Q: What does r²SCAN give for Ta2Ir5Si (Cmc21) (without spin polarization)?
A: The calculated density is 18.54 g/cm3, the E_coh is 7.58 eV atom⁻¹ and the density of states at the Fermi energy is 0.434 per eV per atom.

Q: What does r2SCAN+rVV10 give for Mo3As5 (Cm)?
A: The calculated density is 7.94 g/cm3, the formation energy with respect to competing phases is 84 meV atom⁻¹, the E_coh is 4.39 eV atom⁻¹ and the density of states at the Fermi energy is 0.28 per eV per atom.

Q: What does r²SCAN give for In (R-3m)?
A: The calculated density is 7.02 g/cm3, the E_coh is 2.40 eV atom⁻¹ and the density of states at the Fermi energy is 0.395 per eV per atom.
Experiment gives In (I4/mmm) a cohesive energy of 58 kcal/mol (298 K). Experiment gives In (face-centred tetragonal, I4/mmm) a density of 7.3 g/cm³ (293 K).

Q: What does r2SCAN+rVV10 give for Cu2Fe2WS5 (P-1)?
A: The calculated density is 5.58 g/cm3, the formation energy with respect to competing phases is 73 meV atom⁻¹, the E_coh is 4.72 eV atom⁻¹ and the density of states at the Fermi energy is 0.13 per eV per atom.